First-principles data

[HSE06] Rh4InSe8 (space group F-43m), I substituting for Se (3-fold site), 3.12% I: density of states within about 0.4 eV of the Fermi level = 0.444 states/eV per atom
[PBEsol+DMFT] FeCo2PtN (iron cobalt platinum nitride) (space group P4/mmm): largest lasting moment of a d shell in the paramagnet = 2.460 μB, largest instantaneous moment of a d shell = 2.739 μB
[r2SCAN] FrLiWO4 (space group I-4), neutral W vacancy, 28-atom cell (remark: doubtful: the cell's symmetry or starting geometry may have kept it from a lower structure): mean outward shift of the defect site's first shell of neighbours = -0.523 Å, largest shift of a host atom = 0.567 Å
[PBEsol] PtS2 (space group Fd-3m), neutral S-on-Pt antisite, 24-atom cell, S-rich: formation energy = 1.05 eV
[r2SCAN] Cs4Au2HCl (space group P2/m): lattice constant a = 8.558 Å, lattice constant b = 4.937 Å, lattice constant c = 8.691 Å
[r²SCAN50] rhombohedral BaTiO3, platinum incorporated on the titanium sublattice (Pt_Ti), 1 out of 9: theoretical widest gap near the Fermi level = 7.007 eV, theoretical gap between filled and empty levels = 7.007 eV [expt.: undoped BaTiO3 (tetragonal, P4mm): band gap = 3.3 eV]
[PBEsol] VW4O12 (vanadium tungsten oxide) (space group I4/mmm), neutral tungsten vacancy (Vac_W), supercell of 34 atoms: density of states within about 0.4 eV of the Fermi level = 0.210 states/eV per atom
[r2SCAN] BaAg4As2 (barium silver arsenide) (space group P42/mnm), (001) facet, 4.3 Å thick film: mean distance to the nearest neighbour = 2.617 Å, distance between the film's outermost nuclei = 5.171 Å, shortest distance between two atoms = 2.536 Å
[r²SCAN-L] Ba2Pd6SiP (space group R-3m), neutral silicon on the palladium site (Si_Pd), relative to the pure elements, supercell of 30 atoms (remark: doubtful: it includes the strain energy of another functional's geometry): formation energy = 1.12 eV
[PBEsol] tetragonal zircon BiVO4 (space group I41/amd), gallium incorporated on the vanadium sublattice (Ga_V), 1 out of 6 (remark: doubtful: two programs disagree under PBEsol): substitution energy = 6.11 eV
[LDA] Sr4YSe5 (strontium yttrium selenide) (space group I4/m): density of states within about 0.4 eV of the Fermi level = 0.272 states/eV per atom
[HSEsol] Ca-Pd-Au-Ga compound CaPdAuGa2, slab model of the (100) surface, approximately 8 Å thick, indexed in the unit cell of the ordered structure: work function = 3.90 eV
[r2SCAN] In3Ga5P8 (indium gallium phosphide) (space group Fmm2), zinc incorporated on the gallium sublattice (Zn_Ga) (site 1 of 4), 1 out of 10: substitution energy = 0.95 eV
[r²SCAN+D3(BJ)] K2InBiCl6 (potassium indium bismuth chloride) (space group R3), barium incorporated on the potassium sublattice (Ba_K) (site 2 of 2), 1 out of 8: theoretical widest gap near the Fermi level = 2.059 eV, theoretical gap between filled and empty levels = 0.000 eV
[HSE06] TiSn2 (space group Fddd), neutral Sn vacancy (4-fold site), 36-atom cell: density of states within about 0.4 eV of the Fermi level = 0.479 states/eV per atom
[r2SCAN] Ti-Sn compound Ti5Sn (space group Cmmm), (100) facet, 6.0 Å thick film: density of states within about 0.2 eV of the Fermi level = 1.341 states/eV per atom